With RPBE//rev-vdW-DF2, we obtain for CCHCC adsorbed on W(110) (remark: the same calculation in rev-vdW-DF2 missed its lab check) a formation energy (against CH4(g) and H2(g)) of 4.52 eV.
Calculations on interstitial H near the interface of SiO₂ on the polar faces of 4H-SiC (1.0 Å into the 4H-SiC from interface 1, the Si face, (0001), of 4H-SiC against SiO2, bonded to 1 C + 1 Si at charge +1, bonded to 3 Si at charge -1, Fermi level at the VBM of 4H-SiC, against H2 molecules) with HISS (remark: one site in one model; not checked against measurements) yield a formation energy (charge +1) of -0.01 eV and a formation energy (charge 0) of 2.87 eV.
With optB88-vdW//rev-vdW-DF2, we obtain for Al(CH₃)* on Al-terminated Al₃Ta(110) (remark: the same calculation in rev-vdW-DF2 missed its lab check) a formation energy (against Al(s), CH4(g) and H2(g)) of 0.58 eV.
With rev-vdW-DF2, we obtain for CHC* on Al/Ir-terminated IrAl(110) (remark: this method missed its lab check) a formation energy (against CH4(g) and H2(g)) of 2.89 eV.
With hybrid DFT (HSE06), we obtain for F-doped amorphous In-Ga-O (one F_O, In:Ga = 1:1) (O site originally coordinated by Ga (1.83 Å) and two In (2.11, 2.16 Å), E_F at the CBM, referenced to ½F₂ and ½O₂) (remark: a learned potential made the glass; not checked against measurements; one site in one model; includes a lasting rearrangement of the glass) a formation energy (charge -1) of 0.51 eV.
Calculations on NiCl* on Ni/Si-terminated NiSi(111) with r2SCAN+rVV10//rev-vdW-DF2 (remark: the same calculation in rev-vdW-DF2 missed its lab check) yield a formation energy (against Ni(s), HCl(g) and H2(g)) of -2.05 eV.
Calculations on atomic O adsorbed on Si-terminated CoSi2(111) precovered with 16.1 Si per nm² (supercell area of 1.12 nm²) with rev-vdW-DF2 (remark: this method missed its lab check on clean surfaces) yield a formation energy (against H2O(g) and H2(g)) of -0.29 eV and a change in adsorption energy from the clean surface (positive if weaker) of -0.16 eV.
With hybrid DFT (HSE06), we obtain for F_O in amorphous In-Ga-Zn-O (In:Ga:Zn = 1:3:2) (in place of an O atom that had three Ga neighbors at 1.85, 1.87 and 1.89 Å, Fermi level at the bottom of the conduction band, with 1/2 F₂ and 1/2 O₂ as references) (remark: a learned potential made the glass; not checked against measurements; one site in one model) a formation energy (charge +1) of 1.13 eV.
With hybrid DFT (HSE06), we obtain for an O vacancy near the interface of orthorhombic Hf0.5Zr0.5O2(100) on amorphous SiO2 (5.7 Å into the orthorhombic Hf0.5Zr0.5O2 from interface 2, at a site bonded to 2 Hf + 1 Zr, Fermi level at the VBM of orthorhombic Hf0.5Zr0.5O2, against O2 molecules) (remark: one site in one model; a nearby site is lower; a lower state of another sort isn't counted; not checked against measurements) a formation energy (charge +1) of 2.40 eV.
With rev-vdW-DF2, we obtain for SiICH2CHCH2 adsorbed on Si-terminated PtSi(011) (axes b < a < c) (remark: this method missed its lab check) a formation energy (against CH4(g), SiH4(g), HI(g) and H2(g)) of 0.17 eV.
Calculations on RhCl(CO) adsorbed on Si-terminated MnP-type RhSi(011) (axes b < a < c) with RPBE//rev-vdW-DF2 (remark: the same calculation in rev-vdW-DF2 missed its lab check; some starts fell apart, so it may be short-lived) yield a formation energy (against Rh(s), CH4(g), H2O(g), HCl(g) and H2(g)) of 0.81 eV.
With optB88-vdW//rev-vdW-DF2, we obtain for atomic carbon adsorbed on molybdenum (110) (remark: the same calculation in rev-vdW-DF2 missed its lab check) a formation energy (against CH4(g) and H2(g)) of 0.92 eV.
With DFT (r2SCAN), we obtain for interstitial F in amorphous In-Ga-Zn-O with an In:Ga:Zn atomic ratio of 1:3:6 (fluoride site at q = -1, bond lengths F–Zn 2.11 and 2.35 Å, F–In 2.15 Å, E_F at the CBM, referenced to ½F₂) (remark: a learned potential made the glass; not checked against measurements; one site in one model) a formation energy (charge -1) of -3.72 eV.
Calculations on Al(Me-amd) adsorbed on Rh(111) (Me-amd: N,N'-dimethylacetamidinate) with r2SCAN+rVV10//rev-vdW-DF2 (remark: the same calculation in rev-vdW-DF2 missed its lab check; the slab's lower magnetic state isn't used) yield a formation energy (against Al(s), CH4(g), NH3(g) and H2(g)) of 1.75 eV.
Calculations on CH₃CHC* on Al/Co-terminated CoAl(110) with rev-vdW-DF2 (remark: this method missed its lab check) yield a formation energy (against CH4(g) and H2(g)) of 2.20 eV.
With hybrid DFT (HSE06), we obtain for an interstitial N2 molecule in amorphous In-Ga oxide (In:Ga = 3:1) (at a site beside a void where it rests at charge 0 as an N2 molecule, with N bonded to In at 2.41 Å, and N bonded to no metal, Fermi level at the conduction band minimum, against N2 gas) (remark: a learned potential made the glass; not checked against measurements; without dispersion; one site in one model) a formation energy (charge 0) of 1.87 eV.
With HISS, we obtain for interstitial H near the a-HfO₂/a-In₂O₃ interface (within amorphous In₂O₃, 6.8 Å off interface 2, attached to 1 O in charge state q = +1, to 2 In in charge state q = -1, electron chemical potential at the VBM of a-In₂O₃, H₂ molecules as reference) (remark: one site in one model; not converged with the cell's size; not checked against measurements) a formation energy (charge 0) of 2.43 eV.
With optB88-vdW//rev-vdW-DF2, we obtain for adsorbed CCHCHCHC(C)CHC on Ru(0001) with preadsorbed CO at 3.9 per nm² (supercell area of 1.02 nm²) (remark: the same calculation in rev-vdW-DF2 missed its lab check on clean surfaces) a formation energy (against CH4(g) and H2(g)) of 7.55 eV and a change in adsorption energy from the clean surface (positive if weaker) of 0.01 eV.
Calculations on F_O in amorphous In-Ga-Zn-O (In:Ga:Zn = 2:1:2) (in place of an O atom that was bonded to Zn at 1.93 and 1.93 Å and In at 2.16 and 2.22 Å, Fermi level at the bottom of the conduction band, with 1/2 F₂ and 1/2 O₂ as references) with hybrid DFT (HSE06) (remark: a learned potential made the glass; not checked against measurements; one site in one model) yield a formation energy (charge +1) of -0.68 eV.
With DFT (r2SCAN), we obtain for an interstitial N2 molecule in amorphous In-Ga-Zn oxide (In:Ga:Zn = 10:1:1) (at a site beside a void where it rests at charge 0 as an N2 molecule, with N bonded to no metal, and N bonded to no metal, Fermi level at the conduction band minimum, against N2 gas) (remark: a learned potential made the glass; not checked against measurements; without dispersion; one site in one model) a formation energy (charge 0) of 1.12 eV.
With r2SCAN+rVV10//rev-vdW-DF2, we obtain for H adatom on the Ir(211) surface with an initial NH areal density of 9.1 nm⁻² (supercell area of 1.09 nm²) (remark: the same calculation in rev-vdW-DF2 missed its lab check on clean surfaces; the layer rearranges into a higher form than its reference, and a lower one may exist) a formation energy (against H2(g)) of -0.45 eV and a change in adsorption energy from the clean surface (positive if weaker) of 0.47 eV.
Calculations on interstitial hydrogen near the interface between SiO₂ and Si(111) (5.3 Å into the amorphous SiO2 from interface 2, bonded to 1 O at charge +1, bonded to 1 Si at charge -1, Fermi level at the VBM of Si, against H2 molecules) with hybrid DFT (HSE06) (remark: one site in one model; not checked against measurements) yield a formation energy (charge +1) of 0.89 eV, a formation energy (charge 0) of 2.40 eV and a formation energy (charge -1) of 3.13 eV.
Calculations on Si-terminated IrSi(011) with adsorbed cyclo[C(CH₂CH₃)(SiH₂)CHCHCHCH] (axes b < a < c) with RPBE//rev-vdW-DF2 (remark: the same calculation in rev-vdW-DF2 missed its lab check) yield a formation energy (against CH4(g), SiH4(g) and H2(g)) of 7.11 eV.
Calculations on Al(MeCp)(CH3) adsorbed on Al/Sc-terminated Al3Sc(111) with RPBE//rev-vdW-DF2 (remark: the same calculation in rev-vdW-DF2 missed its lab check) yield a formation energy (against Al(s), CH4(g) and H2(g)) of 7.84 eV.